HfZnAsN (R-3m, #166) by HSE06 → calculated energy gap 0.16 eV
In2Al5N4 (P3m1) by r2SCAN → calculated energy gap 0.00 eV
TcSi23O44(BO3) (P1, #1) by HSE06 → calculated energy gap 2.92 eV
CaGeF6 (R-3, #148) by an optimally tuned hybrid with spin-orbit coupling → calculated energy gap 12.53 eV
Ba2In2Te3 (R-3m, #166) by r2SCAN+rVV10 → calculated energy gap 0.96 eV
CuZn6Be6SnS14 (R3, #146) by r2SCANh → calculated energy gap 1.23 eV
Cs2ZnTiS4 (Fddd) by HSE06 → calculated energy gap 3.40 eV
Na2HgTe (Fm-3m, #225) by HSE06 → calculated energy gap 1.12 eV